Within DFT-LDA, a (100) film of MnO2 (about 9 Å thick) (remark: not the ground state) is found to have a unit-cell edge length a of 2.808 Å, a cell length b of 4.490 Å, an average nearest-neighbor distance ⟨d$_{NN}$⟩ of 1.812 Å and an out-of-plane distance between the outermost atoms of 8.383 Å.

Within SevenNet-0 (machine-learned potential), the Ti$_{Mo}$ defect in LiMoC$_2$ [R-3m] (sublattice concentration 1/7) is found to have an energy of substitution of -1.23 eV.